| Crystal | Symmetry | System | Theory | Remark | Result |
|---|---|---|---|---|---|
| CuSn4 | P4/nbm | (100) face, 6.3 Å film | PBEsol | - | electron work function 4.07 eV |
| SbVO4 | I41md | neutral O vacancy (next to 2 Sb and 1 V), 24-atom cell | PBEsol+U | doubtful: the moment doesn't fit the electron count, so bands are partly filled on this k-mesh | total spin magnetic moment of the cell 6.192 μB; highest spin magnetic moment among all atomic sites 1.880 μB |
| CoPd4 | C2/m | - | HISS | doubtful: the cells may be in different spin or electronic states, so their differences needn't come from the stated change | total magnetic moment per atom 0.74 μ_B/atom |
| Sc2As | P4/nmm | - | MACE-MPA-0 (machine-learned potential) | - | volume 19.9 A^3/atom |
| ZnTa2SO5 | Amm2 | close pair | LDA | doubtful: it includes the strain energy of another functional's geometry | pair interaction energy (negative = attractive) -0.770 eV |
| MgV5Ru6 | - | (001) film, about 13 Å thick ({110} on the underlying cubic axes), with Os for the outermost Ru | r2SCAN | - | electron work function 5.05 eV |
| A15 V3Pd | - | vanadium-site Na, 1 in 24 | PBEsol | - | energy of substitution 2.90 eV |
| Al2SiS | I-42d | (110) surface, 7.8 Å film | r²SCAN+D4 | - | γ_surf 0.92 J m-2 |
| Ti3Au4Al | I4/mmm | (100) face, 4.4 Å film | PBEsol | - | mean NN distance 2.657 Å; slab thickness between the outermost nuclei 2.322 Å; minimum nearest-neighbour distance 2.603 Å |
| GaAlAsSb | P3m1 | neutral As on the Sb site, 36-atom cell | PBEsol0 | doubtful: the run may have ended in a false, metastable or unconverged electronic or spin state | calculated widest band gap in the vicinity of the Fermi level 0.772 eV; calculated energy gap between occupied and unoccupied states 0.772 eV |
| Ca2Al3GaB4O14 | R3 | - | r2SCAN | - | volume 13.3 A^3/atom |
| Ti3AsSe3 | P63/m | (11-20) face, 9.8 Å film | r²SCAN+SOC | - | electron work function 4.38 eV |